DFT results

An In atom (bonded to 5 O and 1 H; to 6 O without the defect; 2.02 Å from the defect) at an O vacancy holding one H (charge -1; as H on metal; the missing O was bonded to 2 In and 1 Ga; nearest metals Zn at 1.5 Å, In at 1.9 Å, Zn at 2.1 Å, Zn at 2.6 Å and Ga at 3.0 Å) in amorphous InGaZnO4 (cooled at 270 K/ps) was studied in HSE06 on r2SCAN geometries (remark: such values missed their lab check, which had only other elements; a learned potential made the glass; metals trap two of the electrons, and in HSE06 such forms are almost never as stable as charge +1; includes a lasting rearrangement of the glass), where its quadrupole coupling C_Q of ¹¹⁵In equals 202 MHz.

The band of the umbrella of CH3 bonded to N (mixed with the antisymmetric deformation of CH3 bonded to Si; 2 modes per cell) at the reacting site before the step O-H* + O-SiMe2(NMe2)* → (O)2SiMe2* + HNMe2 (earlier: SiMe2(NMe2)2 binds at O-H and loses NMe2 as HNMe2) on a-SiO₂ (4.1 OH/nm²) (1.5 nm² per periodic cell) was studied in rev-vdW-DF2 (remark: such values missed their lab check in r2SCAN+rVV10; one small patch, and a learned potential made the glass), where its harmonic wavenumber (intensity-weighted mean) equals 1404 cm-1.